## elementary step Ti(NH2)I* + H* → Ti(NH2)* + HI* on N/Ti-terminated TiN(100)
RPBE//rev-vdW-DF2 results
remark: no saddle, and the path may rise further; the top lies below the separated reactants or products
energy of the highest point on the proposed path relative to the reactants adsorbed separately: 2.42 eV